Mo (Im3̄m, cubic), step running along the [001] direction on the (110) facet, unreconstructed, one layer high, from the vicinal (320) surface with terraces 11.1 Å wide
functional: RPBE on rescaled PBEsol geometries
remark: the same calculation in r2SCAN+rVV10 missed its lab check
E_step per period along the step: 600 meV
step line energy: 189.0 meV/Å

NiAl (Pm3̄m, cubic), step (edge ∥ [010]) on the (100) surface (Al termination), unreconstructed, one layer high, from the vicinal (201) surface with terraces 5.7 Å wide, lowest-energy edge termination in PBEsol at midway chemical potentials, whose least coordinated atom is Al with 8 neighbours, with 0.5 fewer Al atoms per period than the crystal and its terraces would have
functional: RPBE on rescaled PBEsol geometries
remark: the same calculation in r2SCAN+rVV10 missed its lab check; not converged with the slab's thickness or the k-mesh; the unreconstructed terrace may be unstable against steps
E_step per period (μ halfway between the pure-element limits): -40 meV
step energy per unit length at chemical potentials midway between the pure-element limits: -13.6 meV/Å
step formation energy per period in the Ni-rich limit (μ_Ni of pure Ni): -362 meV
step formation energy per period in the Al-rich limit (μ_Al of pure Al): 282 meV

Cu (Fm-3m), open step along [11-2] on the (111) surface, unreconstructed, one layer high, from the vicinal (354) surface with terraces 10.1 Å wide
functional: LDA on rescaled PBEsol geometries
remark: the same calculation in r2SCAN+rVV10 missed its lab check
E_step per period along the step: 654 meV
step line energy: 151.4 meV/Å

W (Im3̄m, cubic), step running along the [11̄0] direction on the (110) facet, unreconstructed, one layer high, from the vicinal (9 9 -2) surface with terraces 14.2 Å wide
functional: r2SCAN+rVV10 on rescaled PBEsol geometries
remark: this method missed its lab check
E_step per period along the step: 1123 meV
step line energy: 250.5 meV/Å

RuAl (Pm3̄m, cubic), step running along the [001] direction on the (110) facet, unreconstructed, one layer high, from the vicinal (210) surface with terraces 6.3 Å wide, lowest-energy edge termination in PBEsol at midway chemical potentials, whose least coordinated atom is Al with 8 neighbours, with 0.5 more Al atoms per period than the crystal and its terraces would have
functional: DFT-PBEsol
remark: the same calculation in r2SCAN+rVV10 missed its lab check; the unreconstructed terrace may be unstable against steps
E_step per period (μ halfway between the pure-element limits): -275 meV
step energy per unit length at chemical potentials midway between the pure-element limits: -92.4 meV/Å
step formation energy per period in the Ru-rich limit (μ_Ru of pure Ru): 32 meV
step formation energy per period in the Al-rich limit (μ_Al of pure Al): -582 meV

TiN (Fm3̄m, cubic), step running along the [010] direction on the (100) facet, unreconstructed, one layer high, from the vicinal (501) surface with terraces 10.5 Å wide
functional: LDA on rescaled PBEsol geometries
remark: the same calculation in r2SCAN+rVV10 missed its lab check
E_step per period along the step: 1100 meV
step line energy: 263.0 meV/Å

Ag (Fm-3m), step along [1-10] on the (110) surface, unreconstructed, one layer high, from the vicinal (7 7 -1) surface with terraces 14.2 Å wide
functional: RPBE on rescaled PBEsol geometries
remark: the same calculation in r2SCAN+rVV10 missed its lab check; not converged with the slab's thickness or the k-mesh; the unreconstructed terrace may be unstable against steps
E_step per period along the step: -29 meV
step line energy: -9.6 meV/Å

Rh (Fm-3m), A step (close-packed, with a square microfacet) on the (111) surface, unreconstructed, one layer high, from the vicinal (223) surface with terraces 10.8 Å wide
functional: RPBE on rescaled PBEsol geometries
remark: the same calculation in r2SCAN+rVV10 missed its lab check
E_step per period along the step: 443 meV
step line energy: 162.7 meV/Å

NiSi₂, type-B ledge (close-packed, with a triangular microfacet as its riser) on the (111)-oriented surface, fluorite structure, unreconstructed, terrace ending in a whole Si-Ni-Si layer, one layer high, from the vicinal (110) surface with terraces 4.4 Å wide, third lowest-energy edge termination in PBEsol at midway chemical potentials, whose least coordinated atom is Si with 3 neighbours, with 1 more Si atom per period than the crystal and its terraces would have
functional: LDA on rescaled PBEsol geometries
remark: the same calculation in r2SCAN+rVV10 missed its lab check
E_step per period (μ halfway between the pure-element limits): 1512 meV
step energy per unit length at chemical potentials midway between the pure-element limits: 398.7 meV/Å
step formation energy per period in the Ni-rich limit (μ_Ni of pure Ni): 1857 meV
step formation energy per period in the Si-rich limit (μ_Si of pure Si): 1167 meV

Pb (Fm-3m), A step (close-packed, with a square microfacet) on the (111) surface, unreconstructed, one layer high, from the vicinal (223) surface with terraces 14.1 Å wide
functional: LDA on rescaled PBEsol geometries
remark: the same calculation in r2SCAN+rVV10 missed its lab check; not converged with the slab's thickness or the k-mesh
E_step per period along the step: 145 meV
step line energy: 41.9 meV/Å

CoSi2, B step (close-packed, with a triangular microfacet) on the (111) surface, fluorite structure, unreconstructed, terrace ending in a whole Si-Co-Si layer, one layer high, from the vicinal (221) surface with terraces 10.8 Å wide, third lowest-energy edge termination in PBEsol at midway chemical potentials, whose least coordinated atom is Co with 4 neighbours, with 1 fewer Si atom per period than the crystal and its terraces would have
functional: RPBE on rescaled PBEsol geometries
remark: the same calculation in r2SCAN+rVV10 missed its lab check
E_step per period (μ halfway between the pure-element limits): 1177 meV
step energy per unit length at chemical potentials midway between the pure-element limits: 309.0 meV/Å
step formation energy per period in the Co-rich limit (μ_Co of pure Co): 859 meV
step formation energy per period in the Si-rich limit (μ_Si of pure Si): 1495 meV

Ru (P6₃/mmc, hexagonal), step running along the [1̄21̄0] direction on the (101̄0) facet, unreconstructed, terrace ending in a close pair of planes, one layer high, from the vicinal (30-31) surface with terraces 12.7 Å wide, second lowest-energy edge termination in PBEsol, whose least coordinated atom is Ru with 6 neighbours
functional: DFT-PBEsol
remark: the same calculation in r2SCAN+rVV10 missed its lab check
E_step per period along the step: 769 meV
step line energy: 286.3 meV/Å

MoSi₂, step running along the [33̄1] direction on the (110) facet, C11b structure, unreconstructed, one layer high, from the vicinal (3 2 -3) surface with terraces 5.6 Å wide
functional: DFT-PBEsol
remark: the same calculation in r2SCAN+rVV10 missed its lab check
E_step per period along the step: 1219 meV
step line energy: 155.9 meV/Å

WSi₂, step running along the [11̄1] direction on the (110) facet, C11b structure, unreconstructed, one layer high, from the vicinal (3 2 -1) surface with terraces 9.8 Å wide, lowest-energy edge termination in PBEsol at midway chemical potentials, whose least coordinated atom is Si with 5 neighbours, stoichiometric
functional: r2SCAN+rVV10 on rescaled PBEsol geometries
remark: this method missed its lab check
E_step per period along the step: 386 meV
step line energy: 85.5 meV/Å

Ta (Im3̄m, cubic), step running along the [11̄0] direction on the (110) facet, unreconstructed, one layer high, from the vicinal (7 7 -2) surface with terraces 11.5 Å wide
functional: LDA on rescaled PBEsol geometries
remark: the same calculation in r2SCAN+rVV10 missed its lab check
E_step per period along the step: 922 meV
step line energy: 200.1 meV/Å

Ir (Fm3̄m, cubic), A-type step on the (111) surface, unreconstructed, one layer high, from the vicinal (335) surface with terraces 8.6 Å wide
functional: r2SCAN+rVV10 on rescaled PBEsol geometries
remark: this method missed its lab check
E_step per period along the step: 722 meV
step line energy: 265.4 meV/Å

Al₃Sc, A-type step on the (111) surface, L12 structure, unreconstructed, one layer high, from the vicinal (223) surface with terraces 11.6 Å wide, second lowest-energy edge termination in PBEsol at midway chemical potentials, whose least coordinated atom is Al with 7 neighbours, with 0.33 fewer Sc atoms per period than the crystal and its terraces would have
functional: LDA on rescaled PBEsol geometries
remark: the same calculation in r2SCAN+rVV10 missed its lab check
E_step per period (μ halfway between the pure-element limits): 749 meV
step energy per unit length at chemical potentials midway between the pure-element limits: 131.1 meV/Å
step formation energy per period in the Al-rich limit (μ_Al of pure Al): 417 meV
step formation energy per period in the Sc-rich limit (μ_Sc of pure Sc): 1081 meV

Al (Fm3̄m, cubic), type-B ledge (close-packed, with a triangular microfacet as its riser) on the (111)-oriented surface, unreconstructed, one layer high, from the vicinal (775) surface with terraces 15.6 Å wide
functional: RPBE on rescaled PBEsol geometries
remark: the same calculation in r2SCAN+rVV10 missed its lab check
E_step per period along the step: 218 meV
step line energy: 75.9 meV/Å